- Sr2ZnWO6 [P21/c], (101) surface: r2SCAN surface energy 1.11 J/m2
- CsScTe4 [P4/nbm], (001) surface: r2SCAN+rVV10 (remark: may be polar) surface energy 0.64 J/m2
- monoclinic BiRuSe(100) surface [P2₁/c]: r2SCAN surface energy 0.95 J/m2
- tetragonal Zr₄Ge₃Si₅(116) surface [I4̄m2]: r2SCAN surface energy 1.44 J/m2
- Fe3Si [Pm-3m], (111) surface: r2SCAN surface energy 2.06 J/m2
- orthorhombic La₂SiO₄Te(010) surface [Pbcm]: r2SCAN surface energy 0.65 J/m2
- rhombohedral Li₃Mg₂Ni₂(101̄4) surface [R3̄m], no spin: r2SCAN (remark: perhaps lowered by a distortion) surface energy 0.79 J/m2
- TiP [P63/mmc], (10-10) surface: r2SCAN surface energy 1.38 J/m2
- tetragonal Ni₁₄Pd₂B(211) surface [I4/mmm]: r2SCAN surface energy 2.12 J/m2
- orthorhombic TaGa₂Si(110) surface [Cmmm]: PBEsol surface energy 0.64 J/m2
- triclinic (C₃AsN₃BrF₇)(C₃AsN₃F₈)₃(011) surface [P1]: r2SCAN+rVV10 surface energy 0.10 J/m2
- Rb3AlO3 [C2/m], (11-1) surface: r2SCAN surface energy 0.31 J/m2
- Be3GePN5 [P-4], (201) surface: r2SCAN (remark: may be polar) surface energy 2.83 J/m2
- monoclinic Ca₂Rh₃Ir₃B₄(101) surface [P2/m]: r2SCAN surface energy 2.14 J/m2
- LiCuMgSe2 [P3m1], (01-12) surface: r2SCAN surface energy 0.41 J/m2
- cubic Mo₆ZnP(201) surface [Pm3̄]: r2SCAN surface energy 2.63 J/m2